1. ZrV5Ga2N2 (Amm2, #38): optPBE-vdW volume per atom 12.9 Å³/atom
2. CrB-type scandium monosilicide, P = 5 GPa: HSEsol volume per atom 16.9 Å³/atom